* Y₅AgSe₃S in Cm: PET-MAD-S 1.6 (machine-learned potential) ΔEf -1.71 eV/atom
* Sc₄Ru₈Ga₂AlIn in I4/mmm: TM (remark: doubtful: it includes the strain energy of another functional's geometry) ΔEf -0.41 eV/atom
* CdAs₂ in P4₁2₁2: DFT-LDA (remark: doubtful: it includes the strain energy of another functional's geometry) ΔEf 0.00 eV/atom; vs measured: CdAs2 (I4122): formation enthalpy -4.2 kcal/mol (298 K)
* Mg₃Ir₂Ag in P4/mmm: r2SCAN+rVV10 ΔEf -0.28 eV/atom
* Sn₆Se₂S₃ in C2: GGA-PBEsol ΔEf -0.34 eV/atom
* Cu₃Si in Pm3̄m: WC (remark: doubtful: it includes the strain energy of another functional's geometry) ΔEf -0.09 eV/atom; vs measured: Cu3Si (phase not stated): formation enthalpy -13.6 kJ/mol
* Rh3Cu in I4/mmm: PET-OMat-S (machine-learned potential) ΔEf 0.08 eV/atom
* BaSr3Pd4Te4 in C2: r2SCAN meta-GGA ΔEf -1.28 eV/atom
* Ti₃Cr₃Si₂ in R32: revTPSS (remark: doubtful: it includes the strain energy of another functional's geometry) ΔEf -0.41 eV/atom
* PbSiGe₆ in I4̄: r2SCAN meta-GGA ΔEf 0.10 eV/atom
* Sc₃InGaN₅ in Imm2: HSE06 hybrid DFT ΔEf -1.16 eV/atom
* Ni₂CuAl₄ in R3m: PET-OMat-S (machine-learned potential) ΔEf -0.20 eV/atom
* Rh₅Al in P4/mmm: GGA-PBEsol ΔEf -0.28 eV/atom
* ZrMoGe in Pnma: MACE-MPA-0 (machine-learned potential) ΔEf -0.61 eV/atom
* Ca₂AgAuAs₂ in P6̄m2: r2SCAN+SOC (remark: doubtful: it includes the strain energy of another functional's geometry) ΔEf -0.93 eV/atom
* K₂Na₂HgAs₂ in R3̄m: DFT-LDA (remark: doubtful: it includes the strain energy of another functional's geometry) ΔEf -0.39 eV/atom
* Zr₃Mn₂Zn in P4/mmm: SevenNet-l3i5 (machine-learned potential) ΔEf -0.15 eV/atom
* Sn4P5N3 in R3: MACE-MPA-0 (machine-learned potential) (remark: doubtful: it relaxed to a cell whose proportions differ from the given one's by over 8%) ΔEf 0.18 eV/atom
* Y₃PBi₂ in P3̄m1: AM05 (remark: doubtful: it includes the strain energy of another functional's geometry) ΔEf -1.15 eV/atom
* PtAgHg3Cu3 in Pmmm: r2SCAN-L (remark: doubtful: it includes the strain energy of another functional's geometry) ΔEf 0.17 eV/atom
* In₂S in P31m: r2SCAN meta-GGA ΔEf -0.40 eV/atom
* Cs₂Rb₂OBr₂ in I4/mmm: MACE-MPA-0 (machine-learned potential) ΔEf -1.56 eV/atom
* SiSe₂ in P2₁/c: r2SCAN+rVV10 (remark: doubtful: it includes the strain energy of another functional's geometry) ΔEf -0.50 eV/atom; vs measured: SiSe2 (phase not stated): formation enthalpy -177.6 kJ/mol (single crystal, 298.15 K, fluorine combustion calorimetry)
* La₂CuZn₄Al₃ in P4̄m2: PET-OMat-S (machine-learned potential) ΔEf -0.38 eV/atom
* SrMgPdSi₂ in I4̄m2: r2SCAN+rVV10 ΔEf -0.59 eV/atom
* ZnO in I4cm: SevenNet-l3i5 (machine-learned potential) ΔEf -1.37 eV/atom; vs measured: ZnO (P63mc): formation enthalpy -348 kJ/mol (298 K)
* Ti₃MoRu₂ in P4/mmm: DFT-LDA (remark: doubtful: it includes the strain energy of another functional's geometry) ΔEf -0.51 eV/atom
* Ti₂Ru₃Sb₂ in R3m: r2SCAN meta-GGA ΔEf -0.65 eV/atom
* W3Ta2MoAl2 in Pm: GGA-PBEsol ΔEf -0.15 eV/atom
* Pd₂Au₂Ag₃ in C2/m: r2SCAN meta-GGA ΔEf -0.12 eV/atom
* NbNiAl₂ in P4/mmm: PET-OMat-S (machine-learned potential) ΔEf -0.51 eV/atom
* CuAgBiF₈ in Cm: optB88-vdW (remark: doubtful: it includes the strain energy of another functional's geometry) ΔEf -1.74 eV/atom